{"formula": "bare β-Si3N4(0001)", "case": "Si atom (bonded to 2 C and 2 N, and to N of the surface) of intact adsorbed SiMe2(NMe2)2, coverage 0.67 per nm²", "xc": "r2SCAN ΔSCF on r2SCAN+rVV10 geometries", "remark": "its lab check passed, but had no case like this; the surface is metastable, as it has a lower form; at best metastable, as a reacted form is lower", "BE(Si 2p3/2) relative to E_vac of the surface prior to adsorption (single-line experimental calibration) [eV]": 107.79, "Si 2p3/2 BE shift from the substrate signal [eV]": 0.98, "Si 2p3/2 initial-state shift vs. the substrate line [eV]": 1.00, "final-state term of ΔEB(Si 2p3/2) relative to the substrate peak [eV]": -0.02}
{"formula": "vapor-phase conversion of MoH(O)2I and SiH4 into MoH2(O)2 and SiH3I by exchange of ligands", "xc": "PW6B95-D3(BJ)//ωB97X-D3(BJ)", "remark": "not checked against measurements; the saddle lies below the separated products", "Δ‡H at 298 K (singlet PES, referenced to separated reactants) [kJ/mol]": 73.8}
{"formula": "addition reaction WOF4 + BCl3 → W(BCl2O)ClF4 in the gas phase", "xc": "r2SCAN-D4//ωB97X-D3(BJ)", "remark": "not checked against measurements", "Δ‡H at 298 K (singlet PES, referenced to separated reactants) [kJ/mol]": 46.4}
{"formula": "AlN(10-10) (clean surface)", "case": "etch step *Al + *NH2 + HBr(g) → *Al-Br + NH3(g) (HBr turning NH2 into NH3; once the site has reacted with 2 HBr), 0.93 nm² surface cell", "xc": "rev-vdW-DF2//r2SCAN+rVV10", "remark": "not checked against measurements", "reactant adsorption energy (negative if bound) [eV]": -0.87, "ΔE_rxn with reactants and products at infinite separation [eV]": 0.70}
{"formula": "clean Pd(111) surface after uptake of 7.6 Br atoms/nm²", "case": "removal of one surface atom as Pd(g), 0.79 nm² surface cell", "xc": "rev-vdW-DF2//r2SCAN+rVV10", "remark": "not checked against measurements; a rebuilt layer, which a real surface needn't reach; an upper bound; its electronic state is in doubt; r2SCAN+rVV10's magnetism here may be an artefact", "lowest removal energy found among the sites, with any ligands supplied by the surface [eV]": 4.28}
{"formula": "aniline adsorbed on bare tetragonal SrTiO3(001), TiO2-ended", "case": "coverage 0.83 per nm², intact", "xc": "r2SCAN+rVV10", "remark": "the real surface's reconstruction is left out", "E_def(surface) [eV]": 0.15, "adsorbate deformation energy [eV]": 0.03, "E_int between the deformed adsorbate and surface [eV]": -1.70, "ΔEc,nl on adsorption (nonlocal dispersion term) [eV]": -0.46}
{"formula": "amorphous In-Ga-Zn-O (In:Ga:Zn = 3:1:1)", "case": "In atom (bonded to 5 O at 2.09 to 2.29 Å), pristine, quenched model 6", "xc": "DFT-r2SCAN", "remark": "such values missed their lab check, which had only other elements; a learned potential made the glass", "¹¹⁵In quadrupolar coupling constant C_Q [MHz]": 276, "quadrupolar asymmetry": 0.64}
{"formula": "bare GaN(10-10)", "case": "etch step (*N)2(*NH)GaBr → the surface without it + GaBr(g) (GaBr leaving; once the site has reacted with 1 HBr), 0.99 nm² cell", "xc": "r2SCAN+rVV10", "highest occupied orbital energy of the initial slab on the absolute vacuum scale [eV]": -6.33, "slab LUMO energy vs. vacuum before the reaction step [eV]": -4.34, "position of the slab's highest occupied electronic level after the step and loss of any gaseous product (vacuum level set to zero) [eV]": -5.53, "lowest unoccupied eigenvalue of the reacted slab, referenced to the vacuum level, with no gas-phase products present [eV]": -5.03}
{"formula": "GeSe glass", "case": "one H2 molecule, lowest-energy solute site in one amorphous cell, centred 2.91 Å from the nearest atom of the solute-free host, minimum solute–host separation r(H–Se) = 2.75 Å", "xc": "r2SCAN on r2SCAN+rVV10 geometries", "remark": "not checked against measurements; a learned potential made the glass", "incorporation energy relative to the isolated gas species (negative if bound) [eV]": 0.09}
{"formula": "single W atom adsorbed on a pseudomorphic Pt bilayer on Ir(111)", "xc": "r2SCAN+rVV10", "remark": "the added element's arrangement is assumed", "adatom–Pt bond length (shortest) at the most stable site [Å]": 2.32, "vertical distance above the outermost atom of the clean surface, at the minimum-energy site [Å]": 1.70, "net Bader charge at the lowest-energy adsorption site [e]": 1.08, "magnitude of the Hirshfeld atomic spin population N↑ − N↓ of the adatom at the minimum-energy site [Bohr magnetons]": 0.00}
{"formula": "B1 magnesium monoxide", "case": "As replacing Mg, neutral charge state, 1 unpaired electron, defect concentration 1 × 10²⁰ cm⁻³", "xc": "r2SCAN + T-matrix and Boltzmann transport", "remark": "this method missed its lab check; leaves out scattering by the defect's spin or reorientation", "lattice thermal conductivity reduction at 300 K [%]": 34, "excess thermal resistivity at 300 K [m K/kW]": 9.6}
{"formula": "SnO2 glass", "case": "reaction Sn-O + H2O → Sn-OH + H-O of one molecule with one Sn-O bond, single typical site: bond length 2.22 Å, Sn under attack with 7 O neighbors, departing O with 3 Sn neighbors and angles to the bond of 113° and 139°", "xc": "rev-vdW-DF2 on r2SCAN+rVV10 geometries", "remark": "barely checked against measurements; a learned potential made the glass; other bonds change too; probably about 0.2 eV too low, to judge by coupled cluster on molecules; the search is unsure in glasses with a metal; the attacked bond doesn't fully break", "transition-state energy above the molecule's lowest state beside the bond [eV]": 1.31}
{"formula": "amorphous In-Ga-Zn-O (In:Ga:Zn = 1:2:1)", "case": "Ga atom (bonded to 4 O; to 5 O without the defect; 2.84 Å from the defect) at interstitial H (charge +1; as a hydroxyl; nearest metals Ga at 2.3 Å, Ga at 2.6 Å, In at 2.7 Å, Ga at 2.8 Å and In at 3.0 Å)", "xc": "DFT-r2SCAN", "remark": "not checked against measurements; a learned potential made the glass; without the cell's charged background, about 0.2 eV higher per unit of positive charge; with the core hole its sign may differ", "Ga 1s BE shift (initial state only) vs. mean Ga BE of the defect-free film [eV]": -0.02, "initial-state ΔBE(Ga 1s) vs. the same atom without the defect [eV]": 0.33}
{"formula": "aqueous [Sb(O2)(OH)5]²⁻", "case": "octahedral, singlet, ligand bound by 1 O; ligand, in any protonation state: peroxide", "xc": "B3LYP-D4/C-PCM with no outer waters", "largest harmonic vibrational wave number ν̃ [cm^-1]": 3786}
{"formula": "bare Si(100), with buckled dimers (p(2×2))", "case": "one impact of a neutral 25 eV F atom, incident along the normal, aimed at a point 0.1 Å from the highest Si atom, on a line that passes 0.10 Å from Si at the top and 1.82 Å from Si 1.4 Å below the top, slab at 0 K", "xc": "r2SCAN molecular dynamics", "remark": "not checked against measurements; the pseudopotentials make the closest collision's repulsion too low; the slab is thin for this impact; one trajectory, not a mean", "energy along the normal that the reflected F lacks to escape [eV]": 0.82, "lateral kinetic energy of the reflected F (as it comes clear) [eV]": 0.28}
{"formula": "Mo(CH2CHCHCH2)(CH2CHCCH2) adsorbed on Mo(110) precovered with 8.0 O per nm²", "case": "1.12 nm² cell", "xc": "rev-vdW-DF2", "remark": "this method missed its lab check on clean surfaces; the layer rearranges into a higher form than its reference, and a lower one may exist", "E_form (ref. Mo(s), CH4(g), H2(g)) [eV]": 7.45}